crystal  symmetry  functional  result
Gd$_{3}$O$_{7}$Ta  Pnma, No. 62  r2SCAN  largest sphere-integrated spin magnetic moment 6.88 Bohr magnetons; average spin splitting in the highest 1 eV of occupied states 0.011 eV; splitting between spin-up and spin-down bands averaged over the bottom 1 eV of empty states 0.005 eV; E(best non-AM order) − E(best AM order) -0.2 meV per magnetic atom
FeInNb$_{2}$  P4/mmm, No. 123  r2SCAN  largest sphere-integrated spin magnetic moment 2.00 Bohr magnetons
TaVSe3  C2/m  r2SCAN+rVV10  largest sphere-integrated spin magnetic moment 1.37 Bohr magnetons
FeNbRhZn  F$\bar{4}$3m, No. 216  r2SCAN  largest sphere-integrated spin magnetic moment 2.27 Bohr magnetons
CsF$_{7}$Pu$_{2}$  Cmmm, No. 65  r2SCAN+U  largest sphere-integrated spin magnetic moment 4.40 Bohr magnetons
Ge$_{2}$Se$_{4}$V  R$\bar{3}$m, No. 166  r2SCAN+rVV10  largest sphere-integrated spin magnetic moment 1.77 Bohr magnetons
AlNiTi$_{2}$  I4/mmm, No. 139  r2SCAN  largest sphere-integrated spin magnetic moment 0.66 Bohr magnetons; average spin splitting in the highest 1 eV of occupied states 0.070 eV; splitting between spin-up and spin-down bands averaged over the bottom 1 eV of empty states 0.12 eV; E(best non-AM order) − E(best AM order) 2.5 meV per magnetic atom
F$_{5}$MoTl$_{2}$  C2/c, No. 15  r2SCAN+U  largest sphere-integrated spin magnetic moment 1.73 Bohr magnetons; average spin splitting in the highest 1 eV of occupied states 0.034 eV; splitting between spin-up and spin-down bands averaged over the bottom 1 eV of empty states 0.021 eV; E(best non-AM order) − E(best AM order) 0.0 meV per magnetic atom
LaTi$_{2}$Zn$_{9}$  R$\bar{3}$m, No. 166  r2SCAN  largest sphere-integrated spin magnetic moment 1.10 Bohr magnetons
Ca2CoSi  R3m  r2SCAN+rVV10  largest sphere-integrated spin magnetic moment 0.78 Bohr magnetons
Sc2MnFeSi2C  Cm  r2SCAN  largest sphere-integrated spin magnetic moment 1.83 Bohr magnetons
CoKO$_{3}$Rb  P2$_{1}$/m, No. 11  r2SCAN+U  largest sphere-integrated spin magnetic moment 2.12 Bohr magnetons